Simulation summary

Compound	Case	Theory	Remark	q for all E$_{F}$ within the Ge band gap [e]
Ge_db + H (site back-bonded to three Ge) near the interface of an Al$_{2}$O$_{3}$ film on a Ge(001) substrate	0.3 Å into the germanium from its upper (001) interface with Al$_{2}$O$_{3}$ (interface 1)	r2SCAN meta-GGA	one site in one model; shallow levels aren't counted; a lower structure may be missing	0.00
O dangling bond (backed by one Ge) near the interface of GeO2 on Ge(001)	at a depth of 5.0 Å in amorphous GeO$_{2}$ from interface 2	r2SCAN meta-GGA	one site in one model; shallow levels aren't counted	-1
oxygen vacancy near the HfO$_{2}$/Ge(001) interface	lower Ge(001)/a-HfO$_{2}$ interface (interface 2), 5.8 Å into the a-HfO$_{2}$, site bonded to 4 Hf	HSE06 hybrid DFT	one site in one model; shallow levels aren't counted; includes a wider rearrangement of the stack; a lower structure may be missing	2
near-interface Ge2O≡Ge• center with added H in SiO$_{2}$/Ge(001)	distance from interface 1 into the Ge: 0.6 Å	HSE06 hybrid DFT	one site in one model; shallow levels aren't counted; a lower structure may be missing	0.00